According to r2SCAN, FK3O4Te (P-43m) has an E_form of -1.81 eV/atom. According to r2SCAN, Am3BrO4 (Cmcm) has an E_form of -3.05 eV/atom. According to r2SCAN, Ba2PdGa3 intermetallic (Fmmm) has an E_form of -0.58 eV/atom. At the r2SCAN level, La11Fe4Ga9 intermetallic (Cmmm) shows an E_form of -0.35 eV/atom.